DFT results

According to rMS-RPBEl, Sn3Si2 (Imm2) (+1% uniaxial strain along [010], other dimensions held) has a calculated band-gap energy of 0.0 eV.
According to DFT-LDA, Ba2AuP (Fm-3m) has a calculated band-gap energy of 0.6 eV.